Calculated properties

GW (G0W0 from HSE06) predicts that AlIn₃P₃As in Amm2 has a calculated minimum direct energy gap of 1.685 eV.
r2SCAN+rVV10 gives CdAl₅Ag₉ in R3 a D(E) averaged from about 0.4 eV below to about 0.4 eV above EF of 0.289 states/eV per atom.
PET-OMat-S (machine-learned potential) predicts that Al₂Fe₃ in Fdd2 (remark: without LO-TO splitting) has a highest Γ-point phonon frequency of 382 cm⁻¹.
PBE0 gives sodium disulfide (NaS) in Cmce (+2.25% shear deformation between [100] and [010]) a calculated energy band gap of 3.7 eV.